| formula | space group | functional | result |
|---|---|---|---|
| TlSr3RhO6 | R-3c | r²SCAN | energy separation ΔE to the next valence band 0.03 eV |
| HfZrSbP | P-3m1 | r²SCAN | B_0 124 GPa |
| PbO2 | I41/amd | r²SCAN | electron density-of-states effective mass 0.21 m0; CB effective density of states at 300 K 2.5e+18 cm^-3; E_CB2 − E_CB1 3.59 eV; effective mass of a hole (m*_h) 2.8 m0; valence-band density-of-states effective mass 14 m0; N_v at 300 K 1.4e+21 cm^-3 |
| K3PdSc2O6 | C2/m | r²SCAN | hole eff. mass (3° from a) 11 m0; hole effective mass along the b axis 32 m0 |
| Ni9IrZn2 | P4/mmm | r²SCAN | net spin moment 0.46 μB/atom |
| K8O4Br | C2/m | r²SCAN+rVV10 | saturation magnetisation μ_0M_s 0.028 T; spin polarization of the density of states at the Fermi level -100 % |
| TlICl2 | P63/mmc | r²SCAN+rVV10 | m_e* in the ab plane 2.2 m0; electron mass parallel to the c-axis 0.52 m0 |
| Li2CdSnSe4 | Pna21 | r²SCAN+rVV10 | cadmium electric field gradient (V_zz) -1.38 ×10²¹ V/m²; EFG asymmetry parameter η at the Cd site 0.60; tin electric field gradient (V_zz) 0.96 ×10²¹ V/m²; EFG asymmetry parameter η at the Sn site 0.86 |
| KTl2NpCl8 | P2/m | r²SCAN+rVV10 | shortest Np–Cl distance 2.60 Å; shortest Tl–Cl distance 2.80 Å; shortest K–Cl distance 3.02 Å |
| Zr2TiAg2 | Cmmm | r²SCAN | mean atoms-in-molecules (AIM) basin volume for Zr 20.4 Å^3; mean atoms-in-molecules (AIM) basin volume for Ti 15.5 Å^3; mean atoms-in-molecules (AIM) basin volume for Ag 22.3 Å^3 |
| Ba2AgSb | Fm-3m | r²SCAN+rVV10 | elastic modulus c11 61.5 GPa; elastic modulus c12 18.8 GPa; elastic modulus c44 18.6 GPa |
| K2SnBr6 | P4/mnc | r²SCAN+rVV10 | m_e* in the ab plane 0.52 m0; electron mass parallel to the c-axis 0.47 m0 |
| Rb3H2I3 | P-1 | r²SCAN+rVV10 | atomic volume 35.8 Å³/atom |
| Y2AgCuO4 | P-6m2 | r²SCAN | mean atoms-in-molecules (AIM) basin volume for Ag 24.0 Å^3; mean atoms-in-molecules (AIM) basin volume for Y 12.7 Å^3; mean atoms-in-molecules (AIM) basin volume for Cu 19.2 Å^3; mean atoms-in-molecules (AIM) basin volume for O 14.7 Å^3 |
| ScCoH3 | Cmcm | r²SCAN | maximum spin moment within an atomic sphere 0.87 μ_B |
| Mg3Zn13 | Amm2 | r²SCAN | ρλ figure of merit along the worst transport axis 8.96 ×10⁻¹⁶ Ω m² |
| FeNiPdPt | I-4m2 | r²SCAN | ε_2^inter(0.5 eV) 68; ε_2^inter(0.75 eV) 29; ε_2^inter(1 eV) 23; ε_2^inter(1.25 eV) 33; ε_2^inter(1.5 eV) 39; ε_2^inter(2 eV) 33 |
| HfZr5In2 | Pbam | r²SCAN | DOS at the Fermi level (SOC included) 0.71 per eV per atom |
| GdLuS3 | Cmcm | r²SCAN | VBM offset between the two spin channels 0.02 eV; spin splitting between the conduction band edges 0.18 eV |
| Zr9Ni2P4 | P4/mbm | r²SCAN | R at λ = 450 nm 43 %; R at λ = 550 nm 49 %; R at λ = 633 nm 52 %; R at λ = 650 nm 52 % |
| Pd6GaGe | P4/mmm | r²SCAN | unscreened Drude plasma energy 3.69 eV; minimum unscreened plasma energy over polarizations 3.59 eV; Q_LSP (−ε′/ε″) at 633 nm 0.05; solar absorptivity of the opaque material 37 %; daylight transmittance of a 10 nm film 12 %; hyperbolic bandwidth 0.00 eV |
| HfPdCu4 | F-43m | r²SCAN | DOS at E_F 0.37 per eV per atom |
| Ti3VZn4 | Pmmm | r²SCAN | formation energy from the elements -0.21 eV atom⁻¹ |
| NiS2O6F2 | P-3 | HSE | calculated min. direct gap 6.14 eV |
| CsRbNpBr6 | P-31c | r²SCAN+U | formation energy from the elements -1.84 eV atom⁻¹ |
| Nb2PtAu2 | Immm | r²SCAN | average QTAIM charge of Nb 1.17 e; average QTAIM charge of Pt -1.15 e; average QTAIM charge of Au -0.59 e |
| BaIn2Ga | Amm2 | r²SCAN | per-atom electron population of the occupied Ba(5p) states 5.9; normalized first moment of the occupied Ba 5p projected density of states about E_F -13.98 eV; per-atom electron population of the occupied In(5s) states 1.3; normalized first moment of the occupied In 5s projected density of states about E_F -5.44 eV; per-atom electron population of the occupied In(5p) states 2.2; normalized first moment of the occupied In 5p projected density of states about E_F -2.73 eV |
| CrNbVO6 | P42nm | HSE | calculated min. direct gap 2.38 eV |
| NiSO4 | Pmn21 | r²SCAN+U | elastic modulus c44 59.2 GPa; elastic modulus c55 59.9 GPa; elastic modulus c66 56.0 GPa |
| La2IrPt3Si4 | P-4m2 | r²SCAN | colour parameter L* 73; CIELAB red-green coordinate a* 2; b* value 2; chroma C* 3 |
| Ti2Ta3Rh | C2/m | r²SCAN | shortest Ti–Rh distance 2.68 Å; shortest Ta–Rh distance 2.76 Å; Ta–Ta nearest-neighbor distance 2.77 Å |
| CaAg2 | Cmcm | r²SCAN | ρλ figure of merit along the worst transport axis 17.9 ×10⁻¹⁶ Ω m² |